Simulation summary

GaAs (110) with a V₃Si overlayer by r2SCAN with HSE06 band edges (remark: this method failed a lab check: a barrier's change between two contacts on one III–V crystal; this method failed a lab check: a barrier's change between two nitrides or other such compounds on Si or Ge) -> electron barrier 0.65 eV, hole barrier 0.58 eV
film of Pt (001) on Ta₂C (0001) (anti-CdI2 structure) by r2SCAN+rVV10 -> spacing 2.09 Å
Ag₂BaSnSe₄ (010) [I222]/ZnSe (111)A [F4̄3m] heterointerface by r2SCAN+rVV10 with HSE06 band edges -> valence offset (film less substrate) 1.28 eV, conduction offset (film less substrate) -0.19 eV
AlP (110) with a PtSn overlayer by r2SCAN meta-GGA -> interface energy 0.64 J/m²
largely disordered OsZr/amorphous HfO₂, with 2 interfacial O atoms per nm² by r2SCAN meta-GGA (remark: a learned potential made the glass) -> work function of the parted electrode 3.779 eV, unrelaxed work of separation 4.409 J/m²
NaErS₂ (101̄4) [R3̄m] with a Sc₂C (0001) [P3̄m1] overlayer by r2SCAN+rVV10 with HSE06 band edges (remark: this method failed a lab check: a barrier's change between two metals on one substrate; 4f levels left out) -> electron barrier 0.21 eV, hole barrier 2.93 eV
PbZrO₃ (001) [Pbam] with an Au (100) [Fm3̄m] overlayer by r2SCAN+rVV10 with HSE06 band edges (remark: this method failed a lab check: a barrier's change between two metals on one substrate) -> electron barrier 1.53 eV, hole barrier 2.00 eV
CuGaSe₂ (110) [I4̄2d]/ZnGeAs₂ (110) [I4̄2d] junction by r2SCAN+rVV10 -> work of separation 1.38 J/m², shortest distance across 2.34 Å, interface dipole 0.01 eV